## HfSeTe, sheet
HSEsol results
ionization energy: 5.07 eV

## ZnGeI6, nanosheet
GGA-PBEsol results
ionization energy: 5.99 eV

## BiCl3, nanosheet, uniaxially strained in-plane by +0.8%, normal to a shortest lattice vector
GGA-PBE results
ionization energy: 7.78 eV

## InI3, nanosheet
GGA-PBEsol results
ionization energy: 6.08 eV

## MoS2, nanosheet, +3% uniaxial strain along the shortest lattice vector
HSE results
ionization energy: 6.34 eV

## ordered AlSe0.5S0.5, nanosheet, isotropic in-plane strain of +2%
GGA-PBEsol results
ionization energy: 5.98 eV

## BiNbS2Se2, nanosheet, isotropic in-plane strain of +3%
GGA-PBE results
remark: doubtful
ionization energy: 5.92 eV

## MoSSe, sheet, +1.5% uniaxial strain in its plane, at right angles to a shortest lattice vector
r2SCAN+rVV10 results
remark: doubtful
ionization energy: 6.24 eV

## WSe2, nanosheet
PBE0@PBE results
ionization energy: 5.64 eV

## ordered Bi2S1.5Te1.5, nanosheet
HSE results
remark: doubtful
ionization energy: 5.70 eV

## SnPtSe4, nanosheet
r²SCAN results
ionization energy: 5.83 eV

## TiBr2, nanosheet
GGA-PBEsol results
ionization energy: 4.33 eV

## TiSn2S3Se3, nanosheet
r²SCAN results
remark: doubtful
ionization energy: 6.38 eV

## InCl3, nanosheet
GGA-PBE results
ionization energy: 8.21 eV

## SnMgO2, nanosheet
GGA-PBEsol results
remark: doubtful
ionization energy: 3.82 eV

## ordered In0.5Ga0.5S, nanosheet
HSEsol results
remark: doubtful
ionization energy: 6.77 eV

## WS2, nanosheet
WC results
ionization energy: 5.72 eV

## GeSe, sheet, on the lattice of SnSe
rSCAN results
ionization energy: 5.44 eV

## ordered W0.5Mo0.5O3, nanosheet, +2.4% uniaxial strain along the shortest lattice vector, other dimensions fixed
PW91 results
remark: doubtful
ionization energy: 7.96 eV

## MgZnAsCl, nanosheet, isotropic in-plane strain of +0.5%
HSE results
remark: doubtful
ionization energy: 5.16 eV

## In2Ga2SSe3, sheet, -1.5% biaxial strain in its plane
GGA-PBE results
remark: doubtful
ionization energy: 5.94 eV

## PdTe2, nanosheet, isotropic in-plane strain of +2%
LDA+SOC results
ionization energy: 5.39 eV

## Bi3AsSe6, nanosheet, +4.8% uniaxial strain along the shortest lattice vector, other dimensions fixed
r²SCAN results
remark: doubtful
ionization energy: 6.23 eV

## SbNbC2, nanosheet, uniaxially strained in-plane by +1.2%, normal to a shortest lattice vector
GGA-PBE results
remark: doubtful
ionization energy: 5.86 eV